Simulation summary

Compound, Symmetry, Case, Method, Result
AlSb, F-43m, "recoiling Al atom, bonded to 4 Sb, 144-atom cell at 0 K, kicked along [0.34 0.92 -1], 49° from pointing at a bonded neighbour, on a line that passes 1.1 Å from the Al atom 4.2 Å ahead, one trajectory after a recoil of 7.57 eV", r2SCAN molecular dynamics, distance between the recoiling atom and its original site 404.6 fs into the recoil 5.36 Å; distance between the recoiling atom and its original site 609.13 fs into the recoil 5.18 Å
Si2N2O (disilicon dinitride oxide), -, "recoil event initiated on the oxygen sublattice, sinoite structure, axes c < b < a, bonded to 2 Si, 200-atom cell at 0 K, kicked about 3° off [100], 18° from pointing at a bonded neighbour, on a line that passes 0.5 Å from the Si atom 1.6 Å ahead, one trajectory after a recoil of 35.7 eV", r2SCAN molecular dynamics, distance between the recoiling atom and its original site 2.71 fs into the recoil 0.53 Å; distance between the recoiling atom and its original site 3.84 fs into the recoil 0.69 Å; distance between the recoiling atom and its original site 5.9 fs into the recoil 0.83 Å; distance between the recoiling atom and its original site 8.6 fs into the recoil 0.93 Å; distance between the recoiling atom and its original site 12.56 fs into the recoil 1.13 Å; distance between the recoiling atom and its original site 19.15 fs into the recoil 1.56 Å
GaN, P63mc, "recoiling Ga atom, wurtzite structure, bonded to 4 N, 192-atom cell at 0 K, kicked along [-0.52 1 -0.48 0.13], 41° from pointing at a bonded neighbour, on a line that passes 0.5 Å from the Ga atom 3.2 Å ahead, one trajectory after a recoil of 46.9 eV", r2SCAN molecular dynamics, distance between the recoiling atom and its original site 59.12 fs into the recoil 2.95 Å; distance between the recoiling atom and its original site 87.86 fs into the recoil 2.83 Å; distance between the recoiling atom and its original site 128.75 fs into the recoil 2.61 Å; distance between the recoiling atom and its original site 194.39 fs into the recoil 1.95 Å; distance between the recoiling atom and its original site 291.94 fs into the recoil 2.01 Å; distance between the recoiling atom and its original site 434.96 fs into the recoil 3.27 Å